Simulation summary

DFT (PBEsol) gives L1₁-ordered PtCu (at 9 GPa) a ΔV/V0 of -3.520 %.
DFT-LDA predicts that KTlTeCl₆ [P4₂/mmc] (at 4.5 GPa) has a ΔV/V0 of -11.24 %.
PBE+D3(BJ) gives CaZrO₂I₂ [P4mm] (at 0.5 GPa) a ΔV/V0 of -1.490 %.
DFT (PBE) predicts that MgZnSe₂ [R-3m] (at 1 GPa) has a ΔV/V0 of -1.467 %.
DFT (PBE) predicts that KLaSn₂O₆ [P4/mmm] (at 10 GPa) has a ΔV/V0 of -5.894 %.
DFT (PBE) gives GePb₃ [P-4m2] (at 3 GPa) a ΔV/V0 of -7.995 %.
DFT (PBE) predicts that KYTi₂O₆ [P4/mmm] (at 6 GPa) has a ΔV/V0 of -3.151 %.
DFT (PBE) gives HgCuAs [P4/nmm] (at 3 GPa) a ΔV/V0 of -3.855 %.